r²SCAN predicts that PdCu6Sn (P-6m2, #187) has a plasma frequency of 5.69 eV, a rms Fermi velocity of 7.63 ×10⁵ m/s, a resistivity times mean free path of 12.1 ×10⁻¹⁶ Ω m², a lowest plasma frequency of 5.24 eV, a highest plasma frequency of 6.49 eV and a resistivity times mean free path along best axis of 9.57 ×10⁻¹⁶ Ω m².
r²SCAN predicts that PuHSe (P-6m2, #187) has a permittivity at 633 nm (ε1) of 7.8 and a permittivity at 633 nm (ε2) of 1.5.